Computed values

At the PET-OMat-S (machine-learned potential) level, AlAgSeTe in Cc shows a Hill-averaged shear modulus G_H of 16.64 GPa and a VRH Young's modulus of 44.56 GPa.
At the SevenNet-l3i5 (machine-learned potential) level, the Ni-Ir compound NiIr in P4/mmm shows a Hill-averaged shear modulus G_H of 101.0 GPa, a VRH Young's modulus of 268.3 GPa, a ν_VRH of 0.328, an isotropic aggregate V_P of 4.906 km s⁻¹, a polycrystalline transverse sound velocity of 2.480 km s⁻¹ and a Debye temperature from elastic constants of 354.9 K.
According to MACE-MPA-0 (machine-learned potential), Zr2RuPtNi2Si4 in C222 has a Hill-averaged shear modulus G_H of 76.84 GPa, a VRH Young's modulus of 202.3 GPa, a maximum zone-centre phonon frequency ω_max of the modelled cell of 460.6 cm⁻¹ and an energy of mixing ΔE_mix (reference states: ZrRuNiSi2 and ZrPtNiSi2, both in space group I-4m2) of 1.507 meV/atom.
According to PBE, aluminum gallium phosphide (AlGa3P4) in P-43m has a Hill-averaged shear modulus G_H of 48.08 GPa, a VRH Young's modulus of 119.8 GPa, an elastic stiffness coefficient c11 of 125.9 GPa, an elastic stiffness coefficient c12 of 55.06 GPa and an elastic stiffness coefficient c44 of 59.01 GPa.
At the GFN1-xTB (tight binding) level, indium gallium nitride (InGaN2) in Cm shows a Hill-averaged shear modulus G_H of 37.92 GPa, a VRH Young's modulus of 99.30 GPa, a ν_VRH of 0.309, an empirical-model Hv of 5.726 GPa, an isotropic aggregate V_P of 4.820 km s⁻¹ and a polycrystalline transverse sound velocity of 2.533 km s⁻¹.
According to PBEsol, Cd2Y2KCsN4 in I-42m has a Hill-averaged shear modulus G_H of 16.78 GPa, a VRH Young's modulus of 44.59 GPa, a maximum zone-centre phonon frequency ω_max of the modelled cell of 539.9 cm⁻¹, an energy of mixing ΔE_mix (reference states: CsYCdN2 and KYCdN2, both in space group P-4m2) of 4.735 meV/atom and a ν_VRH of 0.329.
At the PET-OMat-S (machine-learned potential) level, Nb5TaCN2 in Cm shows a Hill-averaged shear modulus G_H of 99.57 GPa, a VRH Young's modulus of 262.2 GPa, a maximum zone-centre phonon frequency ω_max of the modelled cell of 642.9 cm⁻¹, an energy of mixing ΔE_mix (reference states: Ta6CN2 and Nb6CN2, both in space group P-31m) of -0.540 meV/atom, a ν_VRH of 0.317 and an isotropic aggregate V_P of 6.389 km s⁻¹.
At the rigid-ion Morse (force field) level, TiSiO4 in Cmmm shows a Hill-averaged shear modulus G_H of 128.7 GPa and a VRH Young's modulus of 332.8 GPa.
According to PET-OMat-S (machine-learned potential), ruthenium nickel silicide (RuNiSi2) in P4/mmm has a Hill-averaged shear modulus G_H of 65.85 GPa, a VRH Young's modulus of 178.7 GPa, an elastic stiffness coefficient c11 of 298.6 GPa, an elastic stiffness coefficient c12 of 141.9 GPa, an elastic stiffness coefficient c13 of 173.9 GPa and an elastic stiffness coefficient c33 of 302.3 GPa.
According to PET-MAD-S 1.6 (machine-learned potential), GaCuSSe in P3m1 has a Hill-averaged shear modulus G_H of 25.93 GPa, a VRH Young's modulus of 69.16 GPa, an elastic stiffness coefficient c11 of 100.1 GPa, an elastic stiffness coefficient c12 of 57.02 GPa, an elastic stiffness coefficient c13 of 43.56 GPa and an elastic stiffness coefficient c33 of 137.6 GPa.
According to PET-OMat-S (machine-learned potential), InCu2Sb in P-6m2 has a Hill-averaged shear modulus G_H of 30.31 GPa, a VRH Young's modulus of 80.87 GPa, an elastic stiffness coefficient c11 of 116.4 GPa, an elastic stiffness coefficient c12 of 69.77 GPa, an elastic stiffness coefficient c13 of 61.67 GPa and an elastic stiffness coefficient c33 of 113.3 GPa.
According to MACE-MPA-0 (machine-learned potential), Co4AlSiO8 in F-43m has a Hill-averaged shear modulus G_H of 54.25 GPa, a VRH Young's modulus of 147.3 GPa, a maximum zone-centre phonon frequency ω_max of the modelled cell of 752.8 cm⁻¹, an energy of mixing ΔE_mix (reference states: Co2AlO4 and Co2SiO4, both in space group Fd-3m) of 11.60 meV/atom, a ν_VRH of 0.358 and an isotropic aggregate V_P of 7.045 km s⁻¹.
In experiments on Zn (P63/mmc), the shear modulus is 37.9 GPa, the Young's modulus is 96.5 GPa (hcp), the C11 is 161 GPa (hcp), the C12 is 34 GPa (hexagonal, single crystal, 298 K), the C13 is 50.1 GPa (single crystal, 298 K, adiabatic) and the C33 is 61 GPa (single crystal, 298 K, adiabatic). According to PET-OMAD-S (machine-learned potential), hexagonal close-packed Zn has a Hill-averaged shear modulus G_H of 27.57 GPa, a VRH Young's modulus of 74.20 GPa, an elastic stiffness coefficient c11 of 155.1 GPa, an elastic stiffness coefficient c12 of 70.57 GPa, an elastic stiffness coefficient c13 of 65.43 GPa and an elastic stiffness coefficient c33 of 74.41 GPa.
At the MACE-MPA-0+D3(BJ) (machine-learned potential) level, zinc gallium aluminum oxide (Zn2GaAl3O8) in R-3m shows a Hill-averaged shear modulus G_H of 92.86 GPa, a VRH Young's modulus of 240.5 GPa, an elastic stiffness coefficient c11 of 340.4 GPa, an elastic stiffness coefficient c12 of 130.4 GPa, an elastic stiffness coefficient c13 of 112.6 GPa and an elastic stiffness coefficient c33 of 370.1 GPa.
At the PBEsol level, Hg3MgSO3 in P3m1 (remark: doubtful) shows a Hill-averaged shear modulus G_H of 5.42 GPa, a VRH Young's modulus of 15.92 GPa, an elastic stiffness coefficient c11 of 101.0 GPa, an elastic stiffness coefficient c12 of 82.66 GPa, an elastic stiffness coefficient c13 of 69.43 GPa and an elastic stiffness coefficient c33 of 91.84 GPa.
According to PET-MAD-S 1.6+D3(BJ) (machine-learned potential), BiInSb2Se2Te4 in Pm has a Hill-averaged shear modulus G_H of 15.90 GPa, a VRH Young's modulus of 40.64 GPa, a maximum zone-centre phonon frequency ω_max of the modelled cell of 183.1 cm⁻¹, an energy of mixing ΔE_mix (reference states: BiSbSeTe2 and InSbSeTe2, both in space group Pm) of 4.529 meV/atom, a ν_VRH of 0.278 and an isotropic aggregate V_P of 2.793 km s⁻¹.